Computed values

With r2SCAN, we obtain for hexagonal Zr3GaC2 (zirconium gallium carbide) in P63/mmc a reflectivity at 450 nm of 44 %, a reflectivity at 550 nm of 49 %, a reflectivity at 633 nm of 48 % and a reflectivity at 650 nm of 48 %.

With r2SCAN, we obtain for tetragonal intermetallic ZrAu in P4/nmm a theoretical band gap of 0.0 eV.

With r2SCAN, we obtain for rhombohedral Gd3InO6 (gadolinium indium oxide) in R-3 an avg. spin mag. moment per Gd (own + induced) of 7 Bohr magnetons.

Calculations on trigonal BaV2F6 (barium vanadium fluoride) in P-31m with r2SCAN+U yield a mean net atomic charge of Ba from Bader analysis of 1.76 e, a mean net atomic charge of V from Bader analysis of 1.61 e and a mean net atomic charge of F from Bader analysis of -0.83 e.

With r2SCAN, we obtain for Y3Pd7Si4 in C2/m a worst-axis resistivity scaling figure of merit ρ_0 × λ of 35.5 ×10⁻¹⁶ Ω m².

With r2SCAN, we obtain for monoclinic ScTa2NbC4 (scandium tantalum niobium carbide) in P2/m a PDOS(E_F) of scandium 3d orbitals per eV per atom of Sc of 0.20, a PDOS(E_F) of tantalum 5d orbitals per eV per atom of Ta of 0.37, a PDOS(E_F) of niobium 4d orbitals per eV per atom of Nb of 0.55 and a PDOS(E_F) of carbon 2p orbitals per eV per atom of C of 0.15.

With r2SCAN+rVV10, we obtain for monoclinic Cs2Ac2PaS6 (cesium actinium protactinium sulfide) in C2/m a first-neighbor distance r(Pa–S) of 2.75 Å, a first-neighbor distance r(Ac–S) of 2.98 Å and a first-neighbor distance r(Cs–S) of 3.53 Å.

Calculations on cubic BaNi3P3 (barium nickel phosphide) in Pm-3n with r2SCAN yield a PDOS(E_F) of barium 5d orbitals per eV per atom of Ba of 0.27, a PDOS(E_F) of nickel 3d orbitals per eV per atom of Ni of 0.76 and a PDOS(E_F) of phosphorus 3p orbitals per eV per atom of P of 0.55.

Calculations on C13H10I2N2O in C2/c with r2SCAN+rVV10 yield a mean net atomic charge of C from Bader analysis of 0.17 e, a mean net atomic charge of H from Bader analysis of 0.16 e, a mean net atomic charge of O from Bader analysis of -1.29 e, a mean net atomic charge of N from Bader analysis of -1.33 e and a mean net atomic charge of I from Bader analysis of 0.11 e.

Calculations on Sr2ZnSbO6 in R-3 with r2SCAN yield a reflectivity at 450 nm of 5 %, a reflectivity at 550 nm of 3 %, a reflectivity at 633 nm of 10 % and a reflectivity at 650 nm of 10 %.

Calculations on triclinic C4H6Ag2F6O7S2 in P-1 with r2SCAN+rVV10 yield a K_0 of 18 GPa.

With r2SCAN, we obtain for PdSi3P2 in P1 a K_0 of 116 GPa.